{"compound": "GeSi3C3Sn", "space_group": "P3m1", "system": "Sn_i^{0}, 32-atom host supercell", "method": "vdW-DF", "remark": "doubtful: the average over energy may be far from the value at the Fermi level itself, and can even change the other way", "density of states within about 0.4 eV of the Fermi energy [states/eV per atom]": 0.137}
{"compound": "Mg3P2", "space_group": "Ia-3", "method": "r2SCAN meta-GGA", "calculated widest band gap in the vicinity of the Fermi level [eV]": 1.973, "calculated HOMO-LUMO energy gap ΔEHL [eV]": 1.973, "measured": "band gap 1.6 eV (approximate value)"}